[DFT-r2SCAN] rock salt ZrC (Fm3̄m): N(E) within ~0.2 eV of E_F = 0.134 states/eV per atom
[DFT (LDA)] Al₂CuAg (P4mm), (110) facet, 7.9 Å film: N(E) within ~0.2 eV of E_F = 0.386 states/eV per atom